Simulation summary

At the r2SCAN+rVV10 level, a film of Cu(110) on Sr$_{2}$Ta$_{2}$O$_{7}$(010) (remark: this method failed a lab check: work of separation) shows an ideal work of separation of 0.706 J/m². At the r2SCAN+rVV10 level, a film of NbGe$_{2}$(10$\bar{1}$0) on Rh(100) shows an ideal work of separation of 4.21 J/m², a minimum distance across the interface d$_{min}$ of 2.34 Å and a contact potential difference Φ(NbGe$_{2}$) − Φ(Rh) of -0.433 eV. At the r2SCAN+rVV10 level, a film of Ba$_{3}$As$_{2}$O$_{8}$(01$\bar{1}$2) on CuGaS$_{2}$(101) shows an ideal work of separation of 0.802 J/m², a minimum distance across the interface d$_{min}$ of 1.87 Å and an interface dipole of -1.67 eV. At the r2SCAN+rVV10 level, a film of cubic HfO$_{2}$(110) on InOF(101) shows an ideal work of separation of 1.83 J/m², a minimum distance across the interface d$_{min}$ of 2.08 Å and an interface dipole of -0.701 eV. According to r2SCAN+rVV10, a film of Ni$_{3}$P(101) on Ga$_{2}$AsP(100) [zincblende (110)] (remark: this method failed a lab check: work of separation) has an ideal work of separation of 2.09 J/m². At the r2SCAN+rVV10 level, a film of AlB2-type YSi$_{2}$(11$\bar{2}$0) on HfGeO$_{4}$(112) (remark: this method failed a lab check: work of separation) shows an ideal work of separation of 1.65 J/m². At the r2SCAN+rVV10 level, P63/mmc Ti2InN(0001) on F-43m BAs(110) (remark: this method failed a lab check: work of separation) shows an ideal work of separation of 3.56 J/m². At the r2SCAN+rVV10 level, a film of Bi$_{2}$MoO$_{6}$(100) on Bi$_{2}$Al$_{4}$O$_{9}$(100) shows an ideal work of separation of 0.558 J/m², a minimum distance across the interface d$_{min}$ of 2.10 Å and an interface dipole of 0.585 eV. At the r2SCAN+rVV10 level, a film of TaB(111) on Sb$_{2}$Te$_{2}$Se(0001) (remark: this method failed a lab check: work of separation) shows an ideal work of separation of 1.34 J/m². According to r2SCAN+rVV10, a film of Na(110) on LaPb$_{3}$(111) has an ideal work of separation of 0.790 J/m², a minimum distance across the interface d$_{min}$ of 3.11 Å and a contact potential difference Φ(Na) − Φ(LaPb$_{3}$) of -0.738 eV. According to r2SCAN+rVV10, R-3m RbSmS2(10-14) on P-4m2 CdZnTe2(112) [zincblende (110)] has an ideal work of separation of 0.415 J/m², a minimum distance across the interface d$_{min}$ of 2.58 Å and an interface dipole of -1.09 eV. At the r2SCAN+rVV10 level, a film of LaTaO$_{4}$(100) on hexagonal Si$_{3}$N$_{4}$(10$\bar{1}$0) shows an ideal work of separation of 2.35 J/m², a minimum distance across the interface d$_{min}$ of 1.69 Å and an interface dipole of -2.93 eV. At the r2SCAN+rVV10 level, PbO(001) covered by Ag(001) (remark: this method failed a lab check: a work of adhesion's change between two substrates) shows an ideal work of separation of 0.620 J/m², an adhesion energy W$_{ad}$ (capped at twice the metal's surface energy) of 0.622 J/m² and a wetting angle of 121 °. According to r2SCAN+rVV10, P21/m TaS3(10-1) on Fm-3m Cu(111) has an ideal work of separation of 0.912 J/m², a minimum distance across the interface d$_{min}$ of 2.20 Å and a contact potential difference Φ(TaS$_{3}$) − Φ(Cu) of -0.0561 eV. According to r2SCAN+rVV10, C2/m TaSb2(001) on Cmc21 Bi2SiO5(100) (remark: this method failed a lab check: work of separation) has an ideal work of separation of 2.75 J/m². According to r2SCAN+rVV10, polar orthorhombic hafnia-type ZrO$_{2}$(110) covered by Ru(0001) (remark: this method failed a lab check: a work of adhesion's change between two substrates) has an ideal work of separation of 1.94 J/m², an adhesion energy W$_{ad}$ (capped at twice the metal's surface energy) of 1.94 J/m² and a wetting angle of 114 °.